First-principles data

SCAN gives cubic V6TeSe (Pm-3) a calculated E_gap of 0.00 eV.
HSE06 predicts that Y4InSnC2 (P-6m2) has a calculated E_gap of 0.00 eV.
MGGAC gives the (100) surface of Fe5Rh (C2/m) (17.2 Å film) a calculated E_gap of 0.00 eV.
v2-sregTM gives tetragonal NbZnGa (P4/nmm) a calculated E_gap of 0.00 eV.